First-principles data

1. BeHg2Te3 [Cmc21, No. 36]: strained cells' levels (r2SCAN, without spin-orbit coupling) CBM deformation potential E_def 6.2 eV
2. calcium metavanadate (CaV2O6) [Pbcn, No. 60]: strained cells' levels (r2SCAN, without spin-orbit coupling) CBM deformation potential E_def 1.0 eV
3. Zn4Se3S [I-42m], temperature: 900, bands: hse06, carriers: electrons, doping: 19: strained cells' levels (r2SCAN, without spin-orbit coupling) CBM deformation potential E_def 6.6 eV
4. KNaTe [Pnma]: strained cells' levels (r2SCAN, without spin-orbit coupling) CBM deformation potential E_def 2.3 eV
5. SnZrSe4 [P-3m1, No. 164], temperature: 900, bands: hse06, carriers: electrons, doping: 19: strained cells' levels (r2SCAN, without spin-orbit coupling) CBM deformation potential E_def 1.3 eV
6. Lu2CaO4 [Pnma, No. 62]: strained cells' levels (r2SCAN, without spin-orbit coupling) CBM deformation potential E_def 2.4 eV
7. Ag2Ga2SeS3 [C2]: strained cells' levels (r2SCAN, without spin-orbit coupling) CBM deformation potential E_def 5.8 eV
8. InTeS [P21, No. 4], temperature: 900, bands: hse06, carriers: electrons, doping: 19: strained cells' levels (r2SCAN, without spin-orbit coupling) CBM deformation potential E_def 1.7 eV
9. Mg4CdSe5 [P3m1]: strained cells' levels (r2SCAN, without spin-orbit coupling) CBM deformation potential E_def 3.0 eV
10. BaLaCuTe3 [Pnma]: strained cells' levels (r2SCAN, without spin-orbit coupling) CBM deformation potential E_def 1.7 eV
11. Cu2ZnSiTe4 [I-4], temperature: 600, bands: hse06, carriers: electrons, doping: 19: strained cells' levels (r2SCAN, without spin-orbit coupling) CBM deformation potential E_def 3.8 eV
12. monoclinic ZrO2 [P21/c]: strained cells' levels (r2SCAN, without spin-orbit coupling) CBM deformation potential E_def 1.6 eV
13. Cu2SrGeSe4 [Ama2, No. 40]: strained cells' levels (r2SCAN, without spin-orbit coupling) CBM deformation potential E_def 1.6 eV
14. CuBi2Se3Cl [C2/m, No. 12], temperature: 900, bands: hse06, carriers: electrons, doping: 19: strained cells' levels (r2SCAN, without spin-orbit coupling) CBM deformation potential E_def 2.3 eV
15. CuPt-ordered Ga0.5Al0.5As: strained cells' levels (r2SCAN, without spin-orbit coupling) CBM deformation potential E_def 6.1 eV
16. HfZn2O4 [C2/m, No. 12]: strained cells' levels (r2SCAN, without spin-orbit coupling) CBM deformation potential E_def 3.6 eV